cubic Be1 S4 Zn3 in P-43m
functional: r²SCAN
mean longitudinal optical phonon energy: 48 meV

monoclinic Al1 B1 Li2 O4 in P21/c, holes
functional: HSE06 + SOC
remark: The holes are so heavy that they may hop rather than move in bands, which the calculation assumes
(PF/τ)_max (300 K): 13 ×10¹⁰ W/(m K² s)
(PF/τ)_max (600 K): 11 ×10¹⁰ W/(m K² s)
(PF/τ)_max (900 K): 9.5 ×10¹⁰ W/(m K² s)

LiCaAlN2 in P21/c, at 300 K
functional: r²SCAN
phonon thermal conductivity along the a axis: 9.2 W m⁻¹ K⁻¹
b-axis lattice thermal conductivity: 9.9 W m⁻¹ K⁻¹
κ_L along c: 10 W m⁻¹ K⁻¹

orthorhombic Ba5 S4 Se1 in Immm, holes
functional: r2SCAN + SOC
Seebeck coefficient at 900 K and a carrier concentration of 1e+18 cm⁻³: 769 μV/K
Seebeck coefficient at 900 K and a carrier concentration of 1e+19 cm⁻³: 571 μV/K
Seebeck coefficient at 900 K and a carrier concentration of 1e+20 cm⁻³: 374 μV/K
Seebeck coefficient at 900 K and a carrier concentration of 1e+21 cm⁻³: 187 μV/K

Zn2SiO4 in I-42d
functional: r²SCAN
ω_max: 991 1/cm
ω_LO,max at Γ: 991 1/cm
mean phonon frequency: 425 1/cm
Debye temperature from the mean phonon frequency: 816 K
largest phonon band gap: 211 1/cm
energy of zero-point lattice vibrations: 79.1 meV atom⁻¹
experiment: Zn2SiO4 (willemite, R-3): Debye temperature 815 K (298 K, calorimetric, effective value from room-temperature heat capacity)

Al2SiO4F2 in Pnma, holes
functional: HSE06 + SOC
Seebeck coefficient at 900 K and a carrier concentration of 1e+18 cm⁻³: 769 μV/K
Seebeck coefficient at 900 K and a carrier concentration of 1e+19 cm⁻³: 571 μV/K
Seebeck coefficient at 900 K and a carrier concentration of 1e+20 cm⁻³: 373 μV/K
Seebeck coefficient at 900 K and a carrier concentration of 1e+21 cm⁻³: 181 μV/K

NaCdVO4 in Cmcm, electrons
functional: HSE06 + SOC
(PF/τ)_max (300 K): 11 ×10¹⁰ W/(m K² s)
(PF/τ)_max (600 K): 24 ×10¹⁰ W/(m K² s)
(PF/τ)_max (900 K): 26 ×10¹⁰ W/(m K² s)

cubic Gd2 O7 V2 in Fd-3m
functional: r2SCAN+U and HSE06
remark: has imaginary modes
electronic contribution to the dielectric constant: 5.63
optical index n: 2.37
Δn: 0.000
reflectance R (hν < E_g): 0.166
electronic part of the polarisability (α_el): 18.6 Å³ per formula unit
ω_LO,max: 715 1/cm

Pb2Ti4O9F2 in C2/m
functional: r²SCAN
remark: without LO-TO splitting
ω_max(Γ): 892 1/cm

cubic Cu4 In1 Tb1 in F-43m, holes
functional: r2SCAN + SOC
remark: The undoped crystal's own electrons and holes change the coefficient by 10 μV/K or more up to 10²⁰ per cm³ at 300 K, up to 10²¹ at 600 K and up to 10²¹ at 900 K, and the second set's often at heavier doping and lower temperature too. Those values hang on the overlap, and on giving electrons and holes the same relaxation time. r2SCAN can close a real gap. In the DFT code and without spin-orbit coupling, HSE06 gives these bands no gap
(PF/τ)_max (300 K): 20 ×10¹⁰ W/(m K² s)
(PF/τ)_max (600 K): 77 ×10¹⁰ W/(m K² s)
(PF/τ)_max (900 K): 110 ×10¹⁰ W/(m K² s)

SrMgNiF6 in P-31c, at 300 K
functional: r2SCAN+U
cubic anharmonic force as a percentage of the harmonic force at classical thermal displacements: 21
four-phonon scattering as a percentage of all scattering of heat-carrying phonons: 8
coherence contribution to lattice thermal conductivity in percent: 9

tetragonal La4 N4 O1 Sr1 in I4/m, electrons
functional: r2SCAN + SOC
remark: The undoped crystal's own electrons and holes change the coefficient by 10 μV/K or more up to 10¹⁸ per cm³ at 600 K and up to 10¹⁹ at 900 K, and the second set's often at heavier doping and lower temperature too. Those values hang on the gap, and on giving electrons and holes the same relaxation time. r2SCAN usually makes a gap too narrow. HSE06 gives these bands a gap of 1.31 eV
Seebeck coefficient at 300 K and a carrier concentration of 1e+18 cm⁻³: -506 μV/K
Seebeck coefficient at 300 K and a carrier concentration of 1e+19 cm⁻³: -311 μV/K
Seebeck coefficient at 300 K and a carrier concentration of 1e+20 cm⁻³: -139 μV/K
Seebeck coefficient at 300 K and a carrier concentration of 1e+21 cm⁻³: -36 μV/K